DFT results

* GaAl5N6 (P3m1), -2% uniaxial strain along [0001]: r2SCAN (remark: without LO-TO splitting) top optical phonon 901 cm⁻¹
* tetragonal AgCsPo (P4/nmm), (001) in-plane biaxial strain of +2%: CAM-B3LYP+SOC (remark: without LO-TO splitting) top optical phonon 79 cm⁻¹
* CdPt5As (P4/mmm), on the lattice of CdPt5P: r2SCAN (remark: without LO-TO splitting) top optical phonon 251 cm⁻¹
* tetragonal Au5Pt3 (P4/mmm): MACE-MPA-0 (machine-learned potential) (remark: without LO-TO splitting) top optical phonon 144 cm⁻¹
* rhombohedral La4O12Ti3 (R-3), +2.4% biaxial strain parallel to (11-20), zero out-of-plane strain: r2SCAN (remark: without LO-TO splitting) top optical phonon 715 cm⁻¹
* TaRhSn (F-43m): r2SCAN (remark: without LO-TO splitting) top optical phonon 223 cm⁻¹
* trigonal Al2C2NbTi3 (P3m1): PBEsol (remark: without LO-TO splitting) top optical phonon 669 cm⁻¹
* hexagonal AgCd3La2 (P-6m2), pressure: 1.5 GPa: MACE-MPA-0 (machine-learned potential) (remark: without LO-TO splitting) top optical phonon 128 cm⁻¹